Calculated properties

Compound & Functional & net spin moment [Bohr magnetons per atom] & experimental value \\
\hline
alpha-Fe & DFT (PBE) & 2.20 & saturation moment per atom 2.216 μB (near 0 K) \\